Computed values

- VBiSe2Te2 (space group P2/m): DFT (LDA) density of states within about 0.4 eV of the Fermi energy 0.582 states/eV per atom, maximum spin magnetic moment on a single atom 0.733 μB
- Ge5C7 (space group Cm), under 4 GPa: DFT (PBEsol) density of states within about 0.4 eV of the Fermi energy 0.162 states/eV per atom